Computed values

Calculations on AgCu3O2 (Cmce) with PBEsol+U+D3 yield a harmonic average of the effective mass of holes over crystal directions of 0.439 mₑ. Calculations on HfGeZrTiO$_{8}$ (#3) with HSE06 hybrid DFT (remark: doubtful: it includes the strain energy of another functional's geometry) yield an enthalpy of mixing ΔH$_{mix}$ from the C222 end members Hf$_{2}$ZrTiO$_{8}$ and Ge$_{2}$ZrTiO$_{8}$ of 10.71 meV per atom. With DFT-LDA, we obtain for the (001) surface of GeO2 (P43212) (9.1 Å film) (remark: doubtful: it includes the strain energy of another functional's geometry) an E$_{surf}$ of 1.66 J m⁻². Calculations on Al$_{4}$Ga$_{2}$InYO$_{12}$ (#146) with GGA-PBE yield an enthalpy of formation of -2.49 eV atom⁻¹. Calculations on neutral V$_{\mathrm{W}}$ in tungsten hemiboride (#140) (biaxial ε$_{∥}$ = -2% on (001), 24 atoms/cell) with GGA-PBEsol yield a DOS near E$_{F}$ (about ±0.4 eV) of 0.474 states/eV per atom. With GGA-PBEsol, we obtain for CoPtGeSi(110) surface (#99) (4.6 Å thick film) a DOS near E$_{F}$ (about ±0.2 eV) of 0.839 states/eV per atom. Calculations on Mo substituting for Ta (site 2 of 3) in Ta3NbN4 (Pmm2) (1 in 12) with GGA-PBE yield a substitution energy E$_{sub}$ of 1.49 eV. With DFT-LDA, we obtain for an isolated sheet of SnZrS$_{4}$ (#10) (3-layer-thick film) an EA of 6.68 eV. Calculations on the (11-20) surface of delafossite CuInO2 (R-3m) (10.1 Å film) with PBE+D3 (remark: doubtful: the gap is so narrow that the bands may be crossed or inverted) yield a calculated band gap of 0.05 eV. Calculations on GeSnO$_{4}$(001) surface (#14) (10.3 Å thick film) with HSE06@PBE yield an IP of 8.62 eV. Calculations on L10 FeNi(101) surface (12.3 Å thick film) with GGA-PBEsol (remark: doubtful: it includes the strain energy of another functional's geometry) yield an E$_{surf}$ of 2.77 J m⁻². With HSE06@PBE, we obtain for Ga2Al3P5 (Imm2) a calculated largest gap near E$_{F}$ of 2.293 eV and a calculated E$_{gap}$ (HOMO-LUMO) of 2.293 eV. Calculations on Br$_{\mathrm{S}}$ (site 2 of 4) in VMo$_{3}$S$_{8}$ (#187) (with 4.17% bromine) with PBE+D3(BJ) (remark: doubtful) yield a DOS near E$_{F}$ (about ±0.4 eV) of 0.166 states/eV per atom. With GGA-PBE, we obtain for a neutral Se vacancy (next to 2 Bi and 4 Sc) in a sheet of BiSc3Se2Te3S (20-atom cell, from the pure elements) a defect formation enthalpy ΔH$_{f}$ of 2.99 eV. Calculations on Fe$_{\mathrm{Ge}}$ (site 2 of 2) in SnGe$_{2}$N$_{4}$ (#9) (with 25% iron) with r2SCAN meta-GGA yield a lattice parameter a of 6.923 Å, a unit-cell edge length b of 10.16 Å, a c lattice constant of 6.075 Å, an average distance from the dopant site to its 4 nearest neighbors of 1.923 Å and a relative variation of the volume per atom of 1.427 %. Calculations on P$_{\mathrm{C}}$ (site 3 of 5) in SnSi$_{4}$C$_{5}$ (#156) (1 of 20 replaced) with DFT-LDA yield a lattice parameter a of 3.193 Å, a c lattice constant of 13.09 Å, an average distance from the dopant site to its 4 nearest neighbors of 2.181 Å and a relative variation of the volume per atom of 2.772 %. Calculations on Te$_{\mathrm{Se}}$ in MoTaS$_{2}$Se$_{2}$ (#187) (1 of 8 replaced) with DFT-LDA (remark: doubtful: it includes the strain energy of another functional's geometry) yield a substitution energy E$_{sub}$ of 0.68 eV. With GGA-PBE, we obtain for TiVO4 (Cmmm) (under +1% of biaxial strain in the (001) plane ({001} on the underlying tetragonal axes)) a lattice parameter a of 6.583 Å, a unit-cell edge length b of 6.644 Å and a c lattice constant of 2.889 Å. Calculations on a (100)-cut slab of Ta$_{3}$B$_{2}$ (thickness of about 9 Å, with substitution of the outermost Ta by V) with GGA-PBE yield a mean distance to the closest neighbouring atom of 2.148 Å, a height difference Δz between the highest and lowest atoms of 7.773 Å and a distance from a substituted site to the nearest host atom in the film of 2.204 Å. Calculations on neutral Al$_{\mathrm{P}}$ (site 1 of 2) in Al$_{2}$AsP (#156) (32 atoms per supercell) with r2SCAN meta-GGA (remark: doubtful: the moment doesn't fit the electron count, so bands are partly filled on this k-mesh) yield a net spin magnetic moment per cell of 0.625 Bohr magnetons and a maximum atom-resolved spin moment of 0.063 Bohr magnetons. With vdW-DF-cx, we obtain for Ga$_{3}$Zr(100) surface (#139) (9.7 Å thick film) a DOS near E$_{F}$ (about ±0.2 eV) of 0.597 states/eV per atom. Calculations on the tetragonal BeZnSnGeP₄(100) surface (No. 82) (10.8 Å thick film) with r2SCAN meta-GGA yield an EA of 4.90 eV. Calculations on silicon(IV) oxide(010) surface (#33) (10.7 Å thick film) with PW91 yield an EA of 4.40 eV. When SiO2 (amorphous) is measured, the electron affinity is 0.9 eV (298 K). Calculations on neutral V$_{\mathrm{Zr}}$ in zirconium diphosphide (#62) (24 atoms per supercell) with GGA-PBEsol yield an average outward displacement of the defect's nearest neighbors of -0.047 Å and a largest host-atom relaxation distance of 0.243 Å. With r2SCAN meta-GGA, we obtain for GaMnNi$_{2}$(100) surface (#139) (5.6 Å thick film) (remark: doubtful: it includes the strain energy of another functional's geometry) an E$_{surf}$ of 1.93 J m⁻². With GGA-PBE, we obtain for GeNiSi(110) surface (#216) (5.9 Å thick film) a mean distance to the closest neighbouring atom of 2.392 Å, a separation of the film's two opposite outermost atomic planes of 4.322 Å and a minimum interatomic distance of 2.324 Å. Calculations on strontium zincate(001) surface (#62) (5.6 Å thick film) with GGA-PBEsol yield an IP of 5.50 eV. Calculations on a sheet of NbWTe4 with WC (remark: doubtful) yield a DOS near E$_{F}$ (about ±0.4 eV) of 0.566 states/eV per atom. Calculations on 3C-carborundum(110) surface (#216) (H-passivated thin film, t = 15.4 Å) with AM05 yield an EA of 3.40 eV. Calculations on Sn$_{\mathrm{Si}}$ in B20 cobalt monosilicide (1 of 16 replaced) with GGA-PBE yield a calculated E$_{gap}$ (HOMO-LUMO) of 0.000 eV. With GGA-PBE, we obtain for α-titanium(0001) surface (#194) (11.6 Å thick film) an E$_{surf}$ of 1.94 J m⁻². When Ti (P63/mmc) is measured, the mean surface energy is 1.7 J/m². Calculations on an isolated sheet of CrVCl$_{6}$ with WC yield a maximum atom-resolved spin moment of 2.737 Bohr magnetons.